HSE06 predicts that F on N's site next to Mn on Ga's site in wurtzite GaN [P63mc] (charge +2, spin 2, about Cs symmetry, nucleus: Ga with 4 N at 1.94 to 1.97 Å, 3.3 Å from the atom with the most spin) (remark: the isotropic part lacks core polarization) has an A_iso(⁶⁹Ga) of 16.6 MHz and a ⁶⁹Ga anisotropic hyperfine parameter b (A∥ = a + 2b) of 0.97 MHz.
HSE06 gives the Zn_{Ga}–Ca_{Ga} pair in β-gallium(III) oxide (charge -1, spin 1/2, on the Ga site with 4 O at a mean 1.84 Å and the Ga site with 6 O at a mean 2.00 Å, about C1 symmetry, nucleus: Ga with 4 O at 1.83 to 1.87 Å, 3.38 Å from the atom with the most spin) (remark: the isotropic part lacks core polarization) an A_iso(⁶⁹Ga) of -16.4 MHz and a ⁶⁹Ga anisotropic hyperfine parameter b (A∥ = a + 2b) of 0.41 MHz.